Calculated properties

Compound & Case & Functional & Remark & Calculated band gap (counting any defect levels) [eV] \\
\hline
antipolar orthorhombic (Pbca) HfO2 with Ti on 6.25% of the cation sites & clamped to the polar phase's (001) plane at +3% biaxial strain, in its own lowest orientation, one quasi-random Hf30Ti2O64 cell & HSE06 on r²SCAN+rVV10 geometries & not checked against measurements & 4.51 \\